{"formula": "LuScCCl2", "sg": "P3m1", "xc": "r2SCAN+rVV10", "energy above hull (E_hull) [meV/atom]": 9, "atomisation energy per atom [eV atom⁻¹]": 5.70, "density [g/cc]": 5.28}
{"formula": "Cu8SnS8", "sg": "P-4m2", "xc": "DFT-r2SCAN", "copper 3d density of states at the Fermi energy per eV per copper atom": 0.63, "tin 5s density of states at the Fermi energy per eV per tin atom": 0.019, "tin 5p density of states at the Fermi energy per eV per tin atom": 0.057, "sulfur 3p density of states at the Fermi energy per eV per sulfur atom": 0.70}